compound	space group	method	result
In2Ga2AsSb3	No. 115	r2SCAN	volume per atom 30 Å3/atom
Na2SbO3F	No. 107	r²SCAN+D3(BJ)	electron effective mass 0.41 m_e